LaZnInS3 (Pnma) by r²SCAN => mh* along c 0.59 mₑ, hole eff. mass (b direction) 0.74 mₑ, a-axis hole mass mh,a 0.86 mₑ